Q: What does PET-OMAD-S+D3(BJ) (machine-learned potential) give for BiN2F5 in No. 71?
A: The lowest optical phonon frequency at Γ (imaginary shown as negative) is 28.15 cm^-1.

Q: What does r2SCAN+rVV10 give for ZnSbP in P3m1 (on the lattice of HgSbP)?
A: The lowest optical phonon frequency at Γ (imaginary shown as negative) is 71.42 cm^-1.